Q: What does hybrid DFT (HSE06) give for the neutral Nb self-interstitial (Nb_i) in LaNbSi3 (P63/mmc, hexagonal) (pure-element reservoirs, 30-atom supercell) (remark: doubtful: it includes the strain energy of another functional's geometry)?
A: The defect formation energy is 4.11 eV.

Task: estimate the DFT-LDA result for a neutral Ge monovacancy (VGe) in GeNiY (Pnma, orthorhombic) (pure-element reservoirs, 24-atom supercell) (remark: doubtful: it includes the strain energy of another functional's geometry).
Answer: defect formation energy 3.15 eV

Task: estimate the hybrid DFT (HSE06) result for a neutral Zn monovacancy (VZn) in Cu9Ga2Zn (P4/mmm, tetragonal) (pure-element reservoirs, 48-atom supercell) (remark: doubtful: it includes the strain energy of another functional's geometry).
Answer: defect formation energy 1.23 eV

Task: estimate the hybrid DFT (HSE06) result for a neutral Ba-on-Sr antisite in BaSr2Ag6 (P6/mmm) (27-atom cell, from the pure elements) (remark: doubtful: it includes the strain energy of another functional's geometry).
Answer: defect formation energy -0.02 eV

Q: What does hybrid DFT (HSE06) give for a neutral Bi monovacancy (VBi) (site 2 of 2) in Bi4La8SbTe3 (R-3m, rhombohedral) (pure-element reservoirs, 32-atom supercell) (remark: doubtful: it includes the strain energy of another functional's geometry)?
A: The defect formation energy is 3.64 eV.

Q: What does optB88-vdW give for neutral antisite Te on the Se sublattice (TeSe) (site 6 of 7) in MoSe7TeW3 (Pm, monoclinic) (pure-element reservoirs, 24-atom supercell) (remark: doubtful: it includes the strain energy of another functional's geometry)?
A: The defect formation energy is 0.96 eV.

Task: estimate the DFT (PBEsol) result for neutral antisite Na on the Ba sublattice (NaBa) in BaBiHgNa (F-43m, cubic) (pure-element reservoirs, 32-atom supercell).
Answer: defect formation energy 1.73 eV

Task: estimate the r2SCAN+D4 result for a neutral Na vacancy (site 3 of 3) in Na3LuCl6 (R3) (30-atom cell, from the pure elements).
Answer: defect formation energy 5.59 eV